Computed values

Crystal; System; Theory; Remark; Specific resistance added to the clean boundary's [fΩ m²]; Specific resistance [fΩ m²]; Mean electron reflection probability [%]; Landauer conductance per area [×10¹⁵ S/m²]
Zn at the grain boundary of a Σ3 (112)[11̄0] symmetric tilt bicrystal of fcc Ir; replacing Ir, 1.38 solute atoms per nm²; PBEsol with spin–orbit coupling + Landauer transport; "the same calculation in r2SCAN missed its lab check on pure metals' clean boundaries; may not be converged"; 0.112; 0.714; 57.6; 0.8064